Computed values

Task: estimate the r²SCAN result for Pb2InNpO8 (space group Cmmm).
Answer: magnitude of the Np spin magnetic moment with spin-orbit coupling 1.09 μ_B

Q: What does r2SCAN+U give for tetragonal Yb2NpO6 (space group P42/mnm)?
A: The magnitude of the Yb spin magnetic moment with spin-orbit coupling is 0.85 μ_B, the magnitude of the Np spin magnetic moment with spin-orbit coupling is 0.99 μ_B and the total spin moment (SOC included) is 0.87 μB per formula unit.

Task: estimate the r²SCAN result for Hf2MnRu (space group Fm-3m).
Answer: magnitude of the Ru spin magnetic moment with spin-orbit coupling 0.14 μ_B and total spin moment (SOC included) 1.19 μB per formula unit

Q: What does r²SCAN give for cubic Ta2CrMn (space group Fm-3m)?
A: The magnitude of the Ta spin magnetic moment with spin-orbit coupling is 0.19 μ_B, the magnitude of the Cr spin magnetic moment with spin-orbit coupling is 0.70 μ_B, the magnitude of the Mn spin magnetic moment with spin-orbit coupling is 0.59 μ_B and the total spin moment (SOC included) is 0.74 μB per formula unit.

Q: What does r2SCAN+U+rVV10 give for rhombohedral Cs3Cr2I9 (space group R-3c)?
A: The magnitude of the Cr spin magnetic moment with spin-orbit coupling is 3.18 μ_B.

Q: What does r²SCAN give for orthorhombic WCrRuPt (space group Pmmm)?
A: The magnitude of the Cr spin magnetic moment with spin-orbit coupling is 2.08 μ_B.

Q: What does r²SCAN give for tetragonal UOS (space group P4/nmm)?
A: The magnitude of the U spin magnetic moment with spin-orbit coupling is 1.59 μ_B and the total spin moment (SOC included) is 1.88 μB per formula unit.

Task: estimate the r²SCAN result for orthorhombic FePt2 (space group Immm).
Answer: magnitude of the Fe spin magnetic moment with spin-orbit coupling 3.36 μ_B, magnitude of the Pt spin magnetic moment with spin-orbit coupling 0.31 μ_B and total spin moment (SOC included) 3.83 μB per formula unit

Task: estimate the r2SCAN+U result for WMo2O6 (space group P42/mnm).
Answer: magnitude of the Mo spin magnetic moment with spin-orbit coupling 1.67 μ_B

Task: estimate the r²SCAN result for monoclinic NpPuN3 (space group C2/m).
Answer: magnitude of the Np spin magnetic moment with spin-orbit coupling 1.62 μ_B, magnitude of the Pu spin magnetic moment with spin-orbit coupling 3.54 μ_B, magnitude of the N spin magnetic moment with spin-orbit coupling 0.19 μ_B and total spin moment (SOC included) 5.73 μB per formula unit

Q: What does r2SCAN+rVV10 give for monoclinic Sr2LaUS6 (space group P21/c)?
A: The magnitude of the U spin magnetic moment with spin-orbit coupling is 1.07 μ_B.

Task: estimate the r²SCAN result for monoclinic CaEu2TaO6 (space group P21/c).
Answer: magnitude of the Eu spin magnetic moment with spin-orbit coupling 6.30 μ_B